{"compound": "monoclinic hafnium dioxide", "space_group": "P2₁/c", "system": "Feᵢ, defect charge +2, spin magnetic moment 2 μ_B", "method": "r2SCAN + T-matrix", "remark": "not checked against measurements; the defect's scattering is probably a little low; a charged defect's resonance can depend on the cell's size; leaves out scattering by the defect's spin or reorientation; the host's anharmonic force constants fit less well than usual", "first (lowest) phonon-scattering resonance frequency, from phase shifts, whether sharp or broad [THz]": 4.6}
{"compound": "α-AlF3(01-12) at its sixfold site", "system": "ligand transfer F* + BBr3 → Br* + BFBr2, which hands Br to a top Al atom (originally bonded to 6 F), 1.92 nm² cell", "method": "r2SCAN+rVV10", "remark": "not checked against measurements", "relative energy of the most stable bound configuration found, referenced to the separated reactants [eV]": -1.56, "ΔE (most strongly bound state found → separated products) [eV]": 1.24}